Crystal & Space group & System & Theory & Remark & Result \\
\hline
Ca2CdPt4Ge3 & P-4m2 & - & r2SCAN & - & mean density of states in a window of roughly ±0.2 eV centred on E$_{F}$ 0.473 states/eV per atom \\
Sc5PSe4 & I4/m & +1.6% uniaxial strain along [100] & r²SCAN-L & - & mean density of states in a window of roughly ±0.2 eV centred on E$_{F}$ 0.505 states/eV per atom \\
UIr$_{2}$ & Fd$\bar{3}$m, #227 & - & r²SCAN+SOC & - & mean density of states in a window of roughly ±0.2 eV centred on E$_{F}$ 1.241 states/eV per atom; highest spin moment of any atom 1.741 μ_B; maximum absolute site-resolved orbital moment m$_{orb}$ 0.983 μ_B \\
Ca$_{2}$Pd$_{3}$AgSn$_{4}$ & P$\bar{4}$m2, #115 & - & PBEsol & doubtful: the k-mesh, or the interpolation on it, may be too coarse & mean density of states in a window of roughly ±0.2 eV centred on E$_{F}$ 0.439 states/eV per atom \\
NiCuSn & I4mm, #107 & pressurized to 8 GPa & LDA & - & mean density of states in a window of roughly ±0.2 eV centred on E$_{F}$ 0.358 states/eV per atom; ⟨v$_{F}$⟩ 7.544 10⁵ m/s \\
Ba3SrMg4 & P4/mmm & +3% uniaxial strain along [001], other dimensions held & r2SCAN & - & mean density of states in a window of roughly ±0.2 eV centred on E$_{F}$ 0.859 states/eV per atom; uniaxial stress (tension positive) 0.582 GPa \\
LaAu2PdGa2 & P-3m1 & - & LDA & - & mean density of states in a window of roughly ±0.2 eV centred on E$_{F}$ 0.404 states/eV per atom \\
La$_{5}$As$_{4}$Sb & Immm, #71 & - & r2SCAN & - & mean density of states in a window of roughly ±0.2 eV centred on E$_{F}$ 0.051 states/eV per atom \\
MoCr2InB4 & Pmmm & - & HSE06 & - & mean density of states in a window of roughly ±0.2 eV centred on E$_{F}$ 0.355 states/eV per atom \\
Nb2ReS4Se2 & #156 & - & rVV10 & - & mean density of states in a window of roughly ±0.2 eV centred on E$_{F}$ 0.801 states/eV per atom; highest spin moment of any atom 0.401 μ_B \\
NiAs-type AlAs & P63/mmc & -1% biaxial strain in the (0001) plane & HSE06 & - & mean density of states in a window of roughly ±0.2 eV centred on E$_{F}$ 0.157 states/eV per atom; ⟨v$_{F}$⟩ 7.005 10⁵ m/s; strain energy per atom 1.908 meV per atom; average in-plane stress (tensile positive) -1.748 GPa \\
RuRh$_{2}$Ga$_{3}$ & P4/mmm, #123 & - & optPBE-vdW & - & mean density of states in a window of roughly ±0.2 eV centred on E$_{F}$ 0.329 states/eV per atom \\